Calculated properties

TaW2 (001) surface (space group Fmmm), thickness t = 13.5 Å
functional: DFT-PBE
density of states within about 0.2 eV of the Fermi level: 0.604 states/eV per atom

Ag3In, (111)-oriented slab, ~10 Å thick, outermost Ag replaced by Li
functional: DFT-PBE
density of states within about 0.2 eV of the Fermi level: 0.585 states/eV per atom

B19 TiPt (space group Pmma)
functional: DFT-PBEsol
density of states within about 0.2 eV of the Fermi level: 0.987 states/eV per atom
mean Fermi velocity: 3.425 10⁵ m/s

ordered Zr0.5Ti0.5Se2 (space group P2/m)
functional: DFT (LDA)
density of states within about 0.2 eV of the Fermi level: 0.227 states/eV per atom

Ni3Bi4 (001) surface (space group C2/m), thickness t = 16.3 Å
functional: r²SCAN+rVV10
density of states within about 0.2 eV of the Fermi level: 0.553 states/eV per atom

gamma-MoC (space group P-6m2)
functional: DFT-PBEsol
density of states within about 0.2 eV of the Fermi level: 0.214 states/eV per atom
mean Fermi velocity: 5.639 10⁵ m/s

sudburyite (PdSb) (space group P63/mmc), (10-10) surface, 10.7 Å film
functional: DFT-PBE
remark: doubtful
density of states within about 0.2 eV of the Fermi level: 0.615 states/eV per atom

FeB (iron monoboride) (space group I41/amd), (110) slab, thickness t = 4.1 Å
functional: DFT (r2SCAN)
density of states within about 0.2 eV of the Fermi level: 0.545 states/eV per atom
spin polarisation near the Fermi level: -29.82 %
largest spin moment on one atom: 2.287 μB

CrMoCN (11-20) surface (space group P-6m2), thickness t = 5.5 Å
functional: DFT-PBEsol
remark: doubtful
density of states within about 0.2 eV of the Fermi level: 0.874 states/eV per atom

ordered Zr0.5Ti0.5Si, (100)-oriented slab, ~7 Å thick, indexed on the ordered crystal's axes, outermost Ti replaced by Ta
functional: DFT (r2SCAN)
remark: doubtful: the average over energy may be far from the value at the Fermi level itself, and can even change the other way
density of states within about 0.2 eV of the Fermi level: 0.579 states/eV per atom

TaCo3, (0001)-oriented slab, ~10 Å thick, outermost Co replaced by Ag
functional: DFT-PBEsol
density of states within about 0.2 eV of the Fermi level: 0.684 states/eV per atom
spin polarisation near the Fermi level: -28.33 %
largest spin moment on one atom: 0.476 μB

HfPtSi2 (010) surface (space group Pmn21), thickness t = 11.4 Å
functional: DFT (r2SCAN)
density of states within about 0.2 eV of the Fermi level: 0.318 states/eV per atom

HfWC (11-20) surface (space group P3m1), thickness t = 6.2 Å
functional: DFT (r2SCAN)
density of states within about 0.2 eV of the Fermi level: 0.587 states/eV per atom

LiZrTa (10-10) surface (space group P63/mmc), thickness t = 12.4 Å
functional: optB88-vdW
density of states within about 0.2 eV of the Fermi level: 1.051 states/eV per atom

IrCu (space group R-3m)
functional: BLYP
density of states within about 0.2 eV of the Fermi level: 1.168 states/eV per atom
mean Fermi velocity: 3.760 10⁵ m/s

FeCo2 (space group P-3m1)
functional: DFT-PBE
density of states within about 0.2 eV of the Fermi level: 0.982 states/eV per atom
mean Fermi velocity: 3.105 10⁵ m/s
spin polarisation near the Fermi level: -63.84 %
largest spin moment on one atom: 2.500 μB

Ni2CuSn (010) surface (space group Ama2), thickness t = 9.2 Å
functional: DFT-PBEsol
density of states within about 0.2 eV of the Fermi level: 0.722 states/eV per atom

TaWMo2 (010) surface (space group Cmm2), thickness t = 11.4 Å
functional: DFT (r2SCAN)
density of states within about 0.2 eV of the Fermi level: 0.657 states/eV per atom

IrPtGe2 (space group Pmn21), (100) surface, 7.4 Å film
functional: PBEsol+SOC
density of states within about 0.2 eV of the Fermi level: 0.555 states/eV per atom

Au (gold), (001)-oriented slab, ~12 Å thick, outermost Au replaced by Nb
functional: LDA (VWN)
density of states within about 0.2 eV of the Fermi level: 1.456 states/eV per atom

2H-tantalum disulphide
functional: PBE+D3(BJ)
density of states within about 0.2 eV of the Fermi level: 0.740 states/eV per atom

fcc metallic silver (111) surface, thickness t = 9.4 Å
functional: DFT-PBE
density of states within about 0.2 eV of the Fermi level: 0.288 states/eV per atom

RuCuAl4 (space group R-3m), (11-20) surface, 6.1 Å film
functional: DFT-PBE
density of states within about 0.2 eV of the Fermi level: 0.628 states/eV per atom

V2MoRu (space group Fm-3m), (110) surface, 8.5 Å film
functional: DFT (r2SCAN)
density of states within about 0.2 eV of the Fermi level: 0.799 states/eV per atom

Ni2Cu3 (100) surface (space group C2/m), thickness t = 7.2 Å
functional: r²SCAN+rVV10
density of states within about 0.2 eV of the Fermi level: 1.174 states/eV per atom

RhPd (110) surface (space group P4/mmm), thickness t = 5.8 Å
functional: DFT-PBEsol
density of states within about 0.2 eV of the Fermi level: 1.945 states/eV per atom

ZrTi2N3 (space group P-3m1)
functional: DFT (r2SCAN)
density of states within about 0.2 eV of the Fermi level: 0.359 states/eV per atom

Ta3CN2 (010) surface (space group Amm2), thickness t = 9.2 Å
functional: DFT (LDA)
density of states within about 0.2 eV of the Fermi level: 0.508 states/eV per atom

TaTe2 (tantalum(IV) telluride) (space group R-3m)
functional: r²SCAN+rVV10
density of states within about 0.2 eV of the Fermi level: 0.591 states/eV per atom
mean Fermi velocity: 5.350 10⁵ m/s

AlCu (space group P4/mmm), (110) surface, 7.9 Å film
functional: DFT-PBE
density of states within about 0.2 eV of the Fermi level: 0.344 states/eV per atom

PdPtTe2 (11-20) surface (space group R3m), thickness t = 8.0 Å
functional: DFT-PBEsol
density of states within about 0.2 eV of the Fermi level: 0.689 states/eV per atom

R8 germanium
functional: DFT-PBE
density of states within about 0.2 eV of the Fermi level: 0.138 states/eV per atom